Task: estimate the r2SCAN+D3(BJ)-ATM result for the (1 0 0) facet of ZnAgZrC2 [#119] (6.1 Å thick) (remark: doubtful).
Answer: mean density of states in a window of roughly ±0.2 eV centred on E_F 0.083 states/eV per atom